Calculated properties

## HfIn in P4/nmm
HSE06 results
computed VBM–CBM gap: 0.00 eV